Calculated properties

ωB97M-V//r2SCAN+rVV10 gives the reaction Zn* + F* + SiCl4(g) → ZnCl* + SiFCl3(g) at a top Zn atom (originally bonded to 5 F) on (101)-oriented ZnF2 surface (1.32 nm² cell) (remark: not checked against measurements) an energy change on ligand uptake of -0.91 eV.
DFT-r2SCAN predicts that an ordered substitutional alloy with Li occupying 1/16 of the Ru sites in ruthenium (P6_3/mmc, #194) (neutral Ru15Li cell of symmetry P-6m2) has an average cell edge a reduced to the host unit cell of 2.700 angstrom and an average lattice constant ⟨c⟩ in terms of the host cell of 4.246 angstrom.
B3LYP-D4/C-PCM predicts that the third saddle point in the aqueous-phase reaction of OH⁻ with the Si-Si bond of Si(SiH3)3-SiH3 (Si cluster model) (3 further explicit waters, etchant at 1 mol/L, associative path; at this point: H transfer) has a Si(central)–Si(leaving) bond length of 3.992 angstrom and a magnitude of the unstable-mode frequency of 818 cm⁻¹.
DFT-HSE06 gives Os substituting for Ti (OsTi) in rutile titanium dioxide (P4_2/mnm, #136) (charge +2, spin 1, about C2h symmetry, nucleus: O with 1 Os at 1.95 Å and 2 Ti at 2.00 to 2.01 Å, 1.95 Å from the atom with the most spin, mean of 2 alike) an isotropic ¹⁷O HFCC of -4.05 MHz, an anisotropic part b of the ¹⁷O hyperfine interaction (A∥ = a_iso + 2b) of 6.04 MHz, a ¹⁷O NQCC of -3.92 MHz, an asymmetry of the EFG tensor of 0.76, a spin density integrated over the atom's Voronoi cell of 0.139 electrons and a s-orbital spin population in the atom's PAW sphere of 0.002 electrons.
DFT-r2SCAN gives Mn replacing Si at the (101) twin boundary of C54-type TiSi2 (1.24 solute atoms per nm², with a the shortest axis and c the longest) a minimum Mn–Si separation of 2.48 angstrom, a minimum Mn–Ti separation of 2.67 angstrom, a Q_Bader of solute Mn of 0.15 e, a solute-induced expansion normal to the boundary (relative to the clean boundary) of 0.03 angstrom and a Mn impurity moment of 3.29 μB.
harmonic transition-state theory on rev-vdW-DF2 predicts that the decomposition of surface-bound BH3 to surface-bound BH2 and H on Mo(110) with 10.7 coadsorbed O atoms per nm² (1.12 nm² cell) (remark: this method missed its lab check on clean surfaces' barriers; the layer rearranges into a higher form than its reference, and a lower one may exist; the layer rearranges into a lower form than its reference; the layer has a lower arrangement that the search missed) has a common logarithm of the rate constant of the back reaction in s⁻¹ per site, at 300 °C and unit coverages of 10.1.
ωB97M-V/SMD//B3LYP-D4 predicts that the Si(OSiH3)3-OSiH3 + 2 HF reaction (aqueous, Si-O cleavage, SiO2 cluster model) (3 further explicit waters, etchant at 1 mol/L, its parts already together, associative path) (remark: this method missed its lab check) has an electronic energy ΔE of the third TS (rupture of the Si–O bond) measured from the isolated reactants of -24.7 kJ mol⁻¹ and a ΔEel(separated reactants → product complex) of -41.7 kJ mol⁻¹.
TASK predicts that Si on Hf's site near the interface of Hf0.5Zr0.5O2/SiO2 on Si(001) (0.7 Å into the amorphous Hf0.5Zr0.5O2 from interface 2, the first interface of SiO2 with Hf0.5Zr0.5O2, at a site bonded to 6 O) (remark: one site in one model; shallow levels aren't counted) has a charge state of lowest formation energy over the whole Si band gap of 0.00 e.
harmonic transition-state theory on optB88-vdW//rev-vdW-DF2 gives surface decomposition of AlH2I* to AlH2* + I* on the Al termination of Ni2Al3(10-11) (remark: the same calculation in rev-vdW-DF2 missed its lab check on barriers) a log10(k1/s⁻¹), forward step, T = 200 °C of 10.1, a log10(k1/s⁻¹), forward step, T = 300 °C of 10.5, a log10(k1/s⁻¹), forward step, T = 400 °C of 10.9, a common logarithm of the rate constant of the back reaction in s⁻¹ per site, at 300 °C and unit coverages of 9.4 and a log10 of the reactive sticking coefficient at 300 °C of 0.0.
G0W0@ωB97X-D3(BJ)//ωB97X-D3(BJ) predicts that gaseous CHF2CN (name: difluoroacetonitrile) (remark: not checked against measurements) has an ionisation energy of occupied level 6, counted from the highest, degenerate levels grouped of 20.2 eV, an ionisation energy of occupied level 7, counted from the highest, degenerate levels grouped of 20.5 eV, an ionisation energy of occupied level 8, counted from the highest, degenerate levels grouped of 21.2 eV, an ionisation energy of occupied level 9, counted from the highest, degenerate levels grouped of 25.6 eV, an ionisation energy of occupied level 10, counted from the highest, degenerate levels grouped of 29.4 eV and an ionisation energy of occupied level 11, counted from the highest, degenerate levels grouped of 38.7 eV.
LAK on r2SCAN geometries predicts that a Zn atom (bonded to 3 O; 3.78 Å from the defect) at an O vacancy (charge 0; the missing O was bonded to 1 In and 2 Zn; nearest metals Zn at 1.7 Å, In at 1.8 Å, Zn at 2.3 Å, Zn at 3.4 Å and Zn at 3.5 Å) in indium zinc oxide (amorphous, 1 In per 1 Zn) (remark: such values missed their lab check; a learned potential made the glass; the structure isn't a minimum in HSE06) has a nuclear quadrupole coupling constant C_Q of ⁶⁷Zn of 48.5 MHz.
DFT-r2SCAN predicts that a Ga atom (with a share of the trapped electrons; neighbours O at 1.86, 1.93 and 1.93 Å; nearest metal Ga at 2.55 Å; 1.32 Å from the defect) at an O vacancy (charge 0; the missing O was bonded to 2 Ga and 1 Zn; nearest metals Ga at 1.3 Å, Ga at 1.5 Å, Zn at 3.1 Å, Ga at 3.9 Å and In at 3.9 Å) in low-density a-InGaZnO4 (ρ = 5.24 g/cm³) (remark: such values missed their lab check; a learned potential made the glass) has a ⁷¹Ga C_Q of -14.1 MHz and an asymmetry ηQ of the quadrupole coupling tensor of 0.59.